Crystal, Symmetry, Theory, S-wave velocity of the polycrystalline material [km s⁻¹], Debye temperature from elastic constants [K]
MgZn2NiO4, Cmmm, rigid-ion Morse (force field), 4.203, 662.9
HfZr3Co4Zn2, C2, PET-OMat-S (machine-learned potential), 2.088, 279.6